First-principles data

tetragonal CsO2 was studied in vdW-DF3-opt2, where its spin contribution to the O magnetic moment equals 0.32 μ_B.